dissociative electron capture by gaseous GeHF2 to give GeF2⁻ and atomic hydrogen by B2GP-PLYP-D3(BJ)//ωB97X-D3(BJ) (remark: not checked against measurements) → thermochemical threshold E_th(0 K) 0.24 eV
exchange reaction Ir(CH2CHCH2)(CO)3(g) + Al(CH3)3(g) → Ir(CH3)(CO)3(g) + Al(CH2CHCH2)(CH3)2(g) by ωB97X-D3(BJ) → activation entropy at 298 K and 1 bar relative to the separated reactants on the singlet surface -192.3 J/(mol K), ΔZPE‡ (singlet, relative to separated reactants) 5.9 kJ/mol
Ge–Si bond cleavage in Ge(SiH3)(OH)2-SiH3 (a cluster model of SiGe) by HF2⁻ in aqueous solution, 3 additional explicit water molecules, 1 M etchant, associative mechanism by ωB97M-V/C-PCM//B3LYP-D4 (remark: this method missed its lab check; ωB97M-V's barriers for Ge and SiGe are far above those from measured etch rates) → activation free energy at 25 °C (largest rise from the reactants or any earlier minimum) 127.5 kJ/mol, log10 of the per-bond transition state theory rate in s⁻¹ at 25 °C in 1 M etchant -9.5
AlN(0001), with three F for every four top Al atoms, surface Al atom (bonded to 3 N and 2 F; 1.7 Å below the surface's top heavy atom; one of 3 alike) by PBEsol ΔSCF on r2SCAN+rVV10 geometries (remark: its lab check passed, but had no case like this; the slab has an unscreened polarization field; the slab's own field lowers the top's lines by roughly 0.55 eV against the substrate's) → Al 2p3/2 core-level shift with respect to the substrate line 1.20 eV
second intermediate in the aqueous cleavage of the Si-Si bond of Si(OH)F-Si on an edge of a ten-atom cage cut from silicon and capped with H, as on a (100) face (a cluster model of silicon) by HF, 3 further explicit waters, etchant at 1 mol/L, associative path; at this point: with the bond broken and a new group on the center by B3LYP-D4/C-PCM → Si–Si distance to the leaving group 4.216 Å
gas-phase dissociation CF2=CFCH=CH2 → C2F3 + C2H3, parent molecule: 1,1,2-trifluoro-1,3-butadiene by B2GP-PLYP-D3(BJ)//ωB97X-D3(BJ) (remark: not checked against measurements) → D_0 5.35 eV
Pd adatom on Pd2Si(11-21) (Fe2P prototype, Pd/Si termination), as-cleaved surface cell kept, top atoms shifted to the lowest minimum found by r2SCAN meta-GGA (remark: this method missed its lab check on pure metals' adatoms; the crystal distorts easily, so it may depend on the cell; the path runs obliquely to this direction) → migration barrier along [11-2] 0.74 eV, diffusion activation energy parallel to [11-2], including the defect formation energy, for the stoichiometric crystal at 300 °C 1.60 eV, migration energy barrier E_m along [11-2] with respect to the path's lowest metastable configuration 0.52 eV, migration barrier across [11-2] 0.74 eV, effective diffusion barrier across [11-2], formation energy plus migration barrier, stoichiometric crystal at 300 °C 1.60 eV, diffusion barrier across [11-2] measured from the lowest-energy metastable state on the pathway 0.52 eV
R3m-structured InGaZnO4 with 7.7×10²⁰ F atoms per cubic centimeter in place of 1.56% of its O atoms, crystal with Ga and Zn in separate layers, periodic array of neutral dopants, site beside 1 Ga and 3 Zn, at the undoped r2SCAN lattice, site symmetry 3m, no spin-orbit coupling by TASK on r2SCAN geometries (remark: the same calculation in HSE06 missed its lab check; another form is close in energy, and other methods may prefer it) → m_opt,∥c (undoped host, RBA, matched electron concentration) 0.414 m_0, optical effective mass perpendicular to the c axis (undoped host, rigid bands, same electron concentration) 0.396 m_0
reaction Ru(chd)(CO)3* + O* → Ru(chd)(CO)2* + CO2* on Ru(10-11), chd: 1,3-cyclohexadiene by RPBE//rev-vdW-DF2 (remark: this method puts whole depositions too far uphill) → ΔE of reaction with adsorbates at infinite separation 0.54 eV
amorphous SiO2 with a surface Si-CH3 density of 4.1 nm⁻², etch step (*O)3Si(CH3) + H2O(g) → (*O)3Si(OH) + CH4(g) (H2O replacing CH3), Si center with bond distances of 1.61, 1.64 and 1.66 Å to O and 1.84 Å to C before reaction, 1.84 Å bond cleaved, 1.45 nm² simulation cell by HSE06-D3(BJ)//r2SCAN+rVV10 (remark: one patch of a glass that a learned potential made; one site of one small amorphous model) → computed energy gap E_g of the thin slab with its surface states prior to the reaction 6.96 eV, slab HOMO energy vs. vacuum before the reaction step -7.94 eV, pre-reaction lowest unoccupied energy level of the slab with respect to vacuum -0.98 eV, computed band gap of the thin slab at the transition state, including surface states 6.55 eV
substitutional Ga at the Nb site 1.2 Å below the Si-terminated NbSi2(10-12) surface by rev-vdW-DF2 → vertical offset of Ga above the highest atoms of the clean substrate -0.54 Å, Ga off-centering distance 0.72 Å, distance from the gallium atom to its nearest silicon neighbor 2.73 Å, distance from the gallium atom to its nearest niobium neighbor 3.12 Å, q_Bader(Ga) 0.21 e, largest shift in a host atom's position 0.82 Å
single gas-phase pair of neutral He and Na atoms, head-on impact, CM-frame energies, lowest electronic state obtained by scalar-relativistic MP2 (remark: not checked against measurements) → r_min at 1000 eV 0.1461 Å, r_min at 3000 eV 0.0699 Å
W2N in I41/amd, H randomly substituted for N, 12.0 defects per 100 lattice sites, i.e. 36% of the N sublattice by r2SCAN on PBEsol geometries → estimated relative weight of W states in the Fermi-level PDOS 97 %, estimated relative weight of N states in the Fermi-level PDOS 3 %, estimated relative weight of H states in the Fermi-level PDOS 0.0 %
adlayer of atomic Si on Si-terminated C49-TiSi2(021) (axes a < c < b), supercell area of 1.36 nm² by optB88-vdW//rev-vdW-DF2 (remark: not checked against measurements; at best metastable in rev-vdW-DF2) → average formation energy per adsorbed species at 14.7 per square nanometre, relative to SiH4 and H2 in the gas phase -0.07 eV, average formation energy per adsorbed species at 18.4 per square nanometre, relative to SiH4 and H2 in the gas phase 0.12 eV
wurtzite BeO in P63mc, Zr on Be's site by DD-RSH-CAM → minimum Zr–O interatomic distance in charge state +2 1.91 Å, Δr(Zr) from the lattice site, q = +2 0.14 Å, minimum Zr–O interatomic distance in charge state +1 1.94 Å, Δr(Zr) from the lattice site, q = +1 0.23 Å, minimum Zr–O interatomic distance in charge state 0 2.04 Å, Δr(Zr) from the lattice site, q = 0 0.24 Å
the reaction cyclo[C(CHCH2)CHCHCHCH]* → cyclo[C(CHCH)CHCHCHCH]* + H* on Ni(111) by rev-vdW-DF2 → r(C···H) of the scissile bond in the transition structure 1.73 Å, abs(ν_imag) at the TS, rigid slab 808 cm-1, net Bader charge of the adsorbate at the transition state -0.67 e, ZPE difference between transition state and initial state -0.15 eV
bare W(110) surface, reaction MoCp2H2 → C10H11Mo* + H* (by C-H scission; MoCp2H2 = bis(cyclopentadienyl)dihydridomolybdenum) at a full inhibitor layer of (dimethylamino)trimethylsilane (bound by SiMe3(NMe2) → SiC5H14N* + ½ H2; 2.0 per nm²), surface cell area 1.48 nm² by optB88-vdW//r2SCAN+rVV10 (remark: not checked against measurements; other bonds change too; the inhibitors move aside, over an unknown barrier) → reaction energy to the adsorbed products, relative to the separated reactants -2.65 eV
gas-phase DEA with rearrangement of the fragment anion (e⁻ + Mo(CO)2(PH3) → Mo(CO)(PH3)⁻ + CO) by r2SCAN-D4//ωB97X-D3(BJ) (remark: not checked against measurements) → thermochemical threshold E_th(0 K) 0.48 eV
Ta-site Sn in amorphous Ta50C25N25, site-averaged by PBEsol on r2SCAN geometries (remark: not checked against measurements; a learned potential made the glass; only 1 site gave a value; sites were chosen for an easy hop of the host's atom) → impurity–vacancy binding energy with a neighboring V_Ta (positive values mean attraction) 0.09 eV, barrier to jump into a neighbouring Ta vacancy 0.05 eV, vacancy-hop activation energy relative to Ta self-diffusion (migration barrier difference minus binding energy) -0.86 eV
monoclinic HfO2 in P21/c, H interstitial paired with a N interstitial (H_{i}–N_{i}), spin-polarized, total moment 1 μB at charge state -1 and 0 μB at charge state -2, not the lowest-energy structure but a metastable one at charge state -2 by HSE06 + one-dimensional multiphonon theory (remark: one charge is never the lowest (negative U); the same atoms are lower as another defect; other routes probably dominate; depends on where the coupling is taken; such values missed their lab check badly, and real capture can be far faster) → σ_n(T = 300 K) for direct multiphonon capture of an electron at a defect of charge -1 1.9e-20 cm², σ_n(T = 150 K) for direct multiphonon capture of an electron at a defect of charge -1 9.5e-22 cm², σ_n(T = 450 K) for direct multiphonon capture of an electron at a defect of charge -1 1.1e-19 cm², direct multiphonon electron capture coefficient at 300 K for the defect in charge state -1 1.8e-13 cm³/s, thermal activation energy of σ_n near 300 K, electron capture at q = -1 0.12 eV
amorphous InGaZnO4 of low density (4.75 g/cm³), Zn atom (bonded to 4 O; 3.42 Å from the defect) at an O vacancy (charge 0; the missing O was bonded to 3 In and 1 Ga; nearest metals In at 1.6 Å, In at 2.2 Å, In at 2.5 Å, Ga at 2.6 Å and Zn at 3.4 Å) by HSE06 on r2SCAN geometries (remark: such values missed their lab check; a learned potential made the glass; the sign means little, as η is near 1) → ⁶⁷Zn quadrupolar coupling constant C_Q 15.3 MHz
a regular Si-Si bond near the interface of SiO2 on Si(001), 0.2 Å into the amorphous SiO2 from interface 2, total charge 0, reaction: Si-Si + HF → Si-F + H-Si by HISS (remark: one path at one site in one model; more than one step, with one saddle converged; not checked against measurements) → ΔE_TS vs. neutral site + HF(g) 2.29 eV
Ag cluster with 4 atoms on Co(0001), putative global minimum, unreacted with the surface by r2SCAN+rVV10 (remark: this method missed its lab check) → energy gain per atom on clustering of isolated adatoms (positive if clustering is favourable) 0.15 eV, adatom detachment energy (one atom, final state an isolated adatom) 0.23 eV, E/atom above the bulk metal 0.19 eV, average energy per atom needed to remove all atoms of the cluster from the surface to vacuum as free atoms 2.98 eV, reaction energy for dissociation into adsorbed fragments of 2 and 2 atoms 0.37 eV
the gas-phase dissociation SiHF2I → SiHF2 + I by ωB97M-V//ωB97X-D3(BJ) (remark: not checked against measurements) → D_0 3.33 eV
single gas-phase pair of neutral Li and Nb atoms, lowest potential curve found, separated-atom asymptote set to zero by scalar-relativistic r2SCAN (remark: not checked against measurements) → two-body interaction energy at 0.1 Å separation 8467.5 eV, two-body interaction energy at 0.125 Å separation 5851.2 eV, two-body interaction energy at 0.15 Å separation 4232.8 eV, two-body interaction energy at 0.2 Å separation 2461.4 eV, two-body interaction energy at 0.25 Å separation 1594.4 eV, two-body interaction energy at 0.3 Å separation 1102.1 eV
Pd2LuSi2 in I4/mmm, (001) single crystal, transport along [100], fully diffuse surface scattering (p = 0) by r2SCAN + a Boltzmann size-effect model (remark: not checked against measurements; its bulk resistivity comes from a calculation that missed its lab check) → ρ_film (5 nm, 295 K) 38.2 micro-ohm cm, ρ_film (10 nm, 295 K) 31.0 micro-ohm cm, ρ_film (20 nm, 295 K) 26.6 micro-ohm cm
the gas-phase reaction Rh(iPr-amd)(C2H4)2 + H2 → RhH(C2H4)2 + HiPr-amd, iPr-amd: N,N'-diisopropylacetamidinato by transition-state theory on ωB97M(2)//PBE0-D3(BJ) (remark: not checked against measurements; the saddle lies below the separated products; oxidative addition wasn't searched) → log10 of the pseudo-first-order rate constant in s⁻¹ at 100 Pa of co-reactant and 200 °C -4.8, log10 of the pseudo-first-order rate constant in s⁻¹ at 100 Pa of co-reactant and 300 °C -3.3, log10 of the pseudo-first-order rate constant in s⁻¹ at 100 Pa of co-reactant and 400 °C -2.3
Ca and Ti co-doped wurtzite AlN (16.7% and 16.7% of cation sites, respectively), (0001) film, -2% biaxial strain, one Al32Ca8Ti8N48 SQS, single-domain by DFT-LDA (remark: not checked against measurements) → 33 component of the piezoelectric stress tensor e 1.33 C/m2, 31 component of the piezoelectric stress tensor e -0.73 C/m2, 15 component of the piezoelectric stress tensor e -0.47 C/m2, substrate-clamped piezoelectric coefficient (e31,f) -1.35 C/m2
ZB GaAs, Sb substituting for Ga (SbGa), defect charge +1, spin moment 1 μ_B, phonon-electron scattering not included by PBEsol (partly with r2SCAN force constants) + T-matrix and Boltzmann transport (remark: the same calculation in r2SCAN missed its lab check on dopants that give free carriers; the defect's scattering is probably a little low; leaves out scattering by the defect's spin or reorientation; from a small supercell, whose images affect the defect strongly) → defect density threshold for 10% suppression of κ_ph at T = 300 K 4.4e+18 per cm³, defect density threshold for 50% suppression of κ_ph at T = 300 K 1.1e+20 per cm³
single F dopant replacing a host atom 3.9 Å under the Pd(100) surface by RPBE on rescaled rev-vdW-DF2 geometries (remark: the same calculation in rev-vdW-DF2 missed its lab check on pure metals) → reaction energy for substituting F for Pd, consuming HF(g) and yielding ½ H2(g) and Pd(s) 2.83 eV
the reaction C2H4* + O* → CH2CH* + OH* on Mo(110) by optB88-vdW//rev-vdW-DF2 (remark: the same calculation in rev-vdW-DF2 missed its lab check) → reaction barrier referenced to the separately adsorbed reactants 1.50 eV
surface dissociation step CH3CHC* + * → CH2CHC* + H* on N/Ti-terminated TiN(100) by harmonic transition-state theory on rev-vdW-DF2 (remark: this method missed its lab check on barriers) → log10 of the forward rate constant in s⁻¹ at 200 °C 0.9, log10 of the forward rate constant in s⁻¹ at 300 °C 2.8, log10 of the forward rate constant in s⁻¹ at 400 °C 4.2, base-10 logarithm of the per-site reverse rate constant in s⁻¹ at 300 °C and unit coverages 10.0